Simulation summary

Task: estimate the HSE06 result for the Ga_Hf-Si_Hf associate in ordered Hf0.5Zr0.5O2 in Pc (polar orthorhombic phase, Hf and Zr in alternate (001) planes, charge 0, spin 1/2, about C1 symmetry, nucleus: Ga with 4 O at 1.89 to 1.96 Å, part of the defect, 2.89 Å from the atom with the most spin) (remark: a lower, rearranged state exists; the isotropic part lacks core polarization).
Answer: ⁶⁹Ga A-tensor eigenvalue of least magnitude -5.79 MHz, ⁶⁹Ga principal hyperfine coupling constant (second largest in magnitude) -7.02 MHz and principal value of A(⁶⁹Ga) with the greatest magnitude -7.17 MHz

Q: What does HSE06 give for the Sc_Ga-F_i associate in wurtzite gallium mononitride in P6_3mc (charge 0, spin 1/2, about Cs symmetry, nucleus: Ga with 4 N at 1.95 Å, 1.95 Å from the atom with the most spin, mean of 2 alike) (remark: this charge is never the stable one; the isotropic part lacks core polarization)?
A: The ⁶⁹Ga A-tensor eigenvalue of least magnitude is -73.8 MHz, the ⁶⁹Ga principal hyperfine coupling constant (second largest in magnitude) is -75.4 MHz and the principal value of A(⁶⁹Ga) with the greatest magnitude is -80.4 MHz.

Q: What does HSE06 give for an Ir_Ga center in cubic gallium monoarsenide (charge +1, spin 1/2, about C3v symmetry, nucleus: Ga with 4 As at 2.45 to 2.46 Å, 7.97 Å from the atom with the most spin, mean of 3 alike) (remark: sensitive to the k-mesh; rough, as it's sensitive to the k-mesh; the isotropic part lacks core polarization)?
A: The ⁶⁹Ga A-tensor eigenvalue of least magnitude is 20.5 MHz, the ⁶⁹Ga principal hyperfine coupling constant (second largest in magnitude) is 20.8 MHz and the principal value of A(⁶⁹Ga) with the greatest magnitude is 24.2 MHz.

Q: What does HSE06 give for C on O's site next to interstitial Li in β-Ga2O3 in C2/m (charge 0, spin 1/2, on the O site with 4 Ga at a mean 2.01 Å, about C1 symmetry, nucleus: Ga with 5 O at 1.95 to 2.17 Å and 1 C at 2.05 Å, 2.05 Å from the atom with the most spin) (remark: this charge is never the stable one; the isotropic part lacks core polarization)?
A: The ⁶⁹Ga A-tensor eigenvalue of least magnitude is 62.6 MHz, the ⁶⁹Ga principal hyperfine coupling constant (second largest in magnitude) is 64.0 MHz and the principal value of A(⁶⁹Ga) with the greatest magnitude is 96.3 MHz.

Q: What does HSE06 give for Tc on Ga's site in InGaZnO4 in P2/m (Ga and Zn ordered in rows, charge +1, spin 3/2, about Cs symmetry, nucleus: Ga with 5 O at 1.86 to 2.21 Å, 3.41 Å from the atom with the most spin, mean of 2 alike) (remark: the isotropic part lacks core polarization)?
A: The ⁶⁹Ga A-tensor eigenvalue of least magnitude is 39.0 MHz, the ⁶⁹Ga principal hyperfine coupling constant (second largest in magnitude) is 39.4 MHz and the principal value of A(⁶⁹Ga) with the greatest magnitude is 44.6 MHz.